Computed values

RPBE at r2SCAN's lattice run on Si, (Au_Si–Oᵢ) defect complex, charge -1, Cs symmetry finished: average O–Si bond length (2 bonds of the defect O, 64-site supercell, single k-point) = 1.637 Å